double perovskite Nd2MgTiO6 was studied in r²SCAN, where its hole Fröhlich parameter αh equals 4.25 and its binding energy of the hole polaron equals 335 meV.

triclinic LuMoO4Br (P-1) was studied in r²SCAN, where its hole Fröhlich parameter αh equals 6.89.

monoclinic Na2MoO2F4 (P21/c) was studied in r²SCAN, where its hole Fröhlich parameter αh equals 12.3.

triclinic Ba2Zn2B6O13 (P-1) was studied in r²SCAN, where its hole Fröhlich parameter αh equals 12.4.